{"formula": "reaction H2* + O* → OH* + H* on Si-terminated hexagonal MoSi2(10-11)", "xc": "harmonic transition-state theory on optB88-vdW//rev-vdW-DF2", "remark": "the same calculation in rev-vdW-DF2 missed its lab check on barriers", "200 °C forward rate constant per site at unit coverages, log10(k/s⁻¹)": 1.4, "300 °C forward rate constant per site at unit coverages, log10(k/s⁻¹)": 2.8, "400 °C forward rate constant per site at unit coverages, log10(k/s⁻¹)": 3.7, "300 °C reverse rate constant per site at unit coverages, log10(k/s⁻¹)": 3.0}
{"formula": "orthorhombic Ta3N5", "case": "interstitial arsenic atom (As_i)", "xc": "HSE06 hybrid DFT", "shortest As–N bond length, q = +3 [Å]": 1.89, "shortest As–N bond length, q = +1 [Å]": 1.99, "shortest As–N bond length, q = -1 [Å]": 2.00}
{"formula": "polar o-HfO2 (011) (bulk Pmn2_1, free-standing slab, 5 cation layers)", "case": "indexed on a 3.4 × 5.1 × 3.8 Å cell, with 4 H2O taken up on each face per 43 Å² cell, faces named by its polarization as cut", "xc": "r²SCAN+rVV10", "remark": "not checked against measurements", "energy of the uncleaved crystal above the bulk monoclinic phase (space group P21/c) [meV per cation]": 109.9}
{"formula": "CHCHCHC(a) → CHCHC(a) + CH(a) on the ruthenium (0001) surface", "xc": "optB88-vdW//rev-vdW-DF2", "remark": "the same calculation in rev-vdW-DF2 missed its lab check", "intrinsic activation energy of the surface step, from the adsorbed reactant [eV]": 0.85}
{"formula": "gaseous C2H3", "case": "name: vinyl radical", "xc": "B2GP-PLYP-D3(BJ)//ωB97X-D3(BJ)", "remark": "not checked against measurements", "vertical IP [eV]": 9.55, "EA_v [eV]": 0.08, "E(neutral) − E(anion) at the anion's equilibrium geometry [eV]": 1.13}
{"formula": "hexagonal TaB2", "sg": "No. 191", "case": "interstitial aluminum atom (Al_i)", "xc": "optB86b-vdW on r²SCAN geometries", "remark": "not checked against measurements; it pushes an atom of B off its site", "Al defect formation energy (reference: elemental bulk Al) [eV]": 7.92}
{"formula": "wurtzite AlN with Ga on 33.3% of the cation sites", "case": "stress-free, one quasi-random Al32Ga16N48 cell, uniform polarization reversal through the layered hexagonal structure", "xc": "DFT-LDA", "spontaneous polarization Ps (half the switched charge along c) [μC cm⁻²]": 137.2}
{"formula": "gas-phase reaction TaCl4(NEtMe) → TaCl4(NHMe) + C2H4", "xc": "PBE0-D3(BJ)", "magnitude of the imaginary vibrational frequency at the first-order saddle point [1/cm]": 844, "RTS(C-H) for bond breaking [Å]": 1.235, "RTS(N-C) for bond breaking [Å]": 2.478, "TS N-H bond distance (bond being made) [Å]": 1.850}
{"formula": "the gas-phase reaction Al(CH3)ClF → AlF + CH3Cl", "xc": "ωB97M(2)//PBE0-D3(BJ)", "remark": "the same calculation in ωB97M-V missed its lab check on main-group barriers; the program warned about an electronic state; a bond opens before this saddle, over an unknown barrier", "transition-state enthalpy relative to reactants at 298 K, one step [kJ mol⁻¹]": 440.6}
{"formula": "low-density amorphous InGaZnO4 (5.53 g/cm³)", "case": "10 O atoms (those within 4 Å of the defect) at interstitial H (charge -1; as H on metal; nearest metals Ga at 1.7 Å, Zn at 1.8 Å, Zn at 2.1 Å, Zn at 3.3 Å and Ga at 3.7 Å)", "xc": "r2SCAN meta-GGA", "remark": "not checked against measurements; a learned potential made the glass; usually not the lowest form at this charge; includes a lasting rearrangement of the glass; without the cell's charged background, about 0.2 eV higher per unit of positive charge", "average initial-state O 1s BE shift vs. the same atoms in the defect-free cell [eV]": -0.20}
{"formula": "amorphous indium gallium oxide (In:Ga = 1:1 in atomic ratio) with interstitial oxygen", "case": "at a site where it rests at charge 0 as a peroxide ion, with O bonded to Ga at 1.96 Å, Ga at 2.01 Å, and O bonded to Ga at 1.89 Å, Fermi level at the conduction band minimum, against ½O2", "xc": "r2SCAN meta-GGA", "remark": "a learned potential made the glass; not checked against measurements, and a related check on crystals missed; one site in one model", "formation energy at charge 0 [eV]": 0.91, "formation energy at charge -2 [eV]": -0.69}
{"formula": "GaAs", "sg": "No. 216", "case": "ordered alloy formed by replacing 1 out of every 4 As atoms with Sb, cell formula Ga4As3Sb, SG P-43m, charge 0, tensile axis [111], other σij = 0", "xc": "DFT (PBEsol)", "remark": "not checked against measurements; earlier instabilities weren't tested", "ideal tensile strength σ_ideal at the first Cauchy stress maximum [GPa]": 11.6, "nominal tensile strain at the stress maximum [%]": 16, "solute-induced relative change in the host's ideal strength in tension [%]": -9.5}